| Formula | Symmetry | Case | Method | E_bind (Y_Hf^× + Li_i^• → (Y_Hf–Li_i)^•, isolated defects minus complex) [eV] | E_bind (Y_Hf′ + Li_i^• → (Y_Hf–Li_i)^×, isolated defects minus complex) [eV] |
|---|---|---|---|---|---|
| monoclinic HfO2 | P21/c | Y on Hf's site next to interstitial Li | HSE06 | 0.12 | 0.30 |